Computed values

CoFe2Se4 (C2/m), no spin; r²SCAN; density: 6.47 g/cm³; cohesive energy: 3.56 eV/atom; states at Fermi level: 0.853 per eV per atom
Sr10Cu2S7 (P-3m1), no spin; r²SCAN; formation energy: -1.8 eV/atom
LaPt2H2 (P6/mmm); r²SCAN; volume: 14 Å³/atom
Hg6B8O15 (P2/c), temperature: 300; Boltzmann equation in PET-MAD, on a structure that the potential relaxed and DFT didn't; mean width of the phonons, as a share of their frequency, at 300 K by the Boltzmann equation in a learned potential: 20.6 %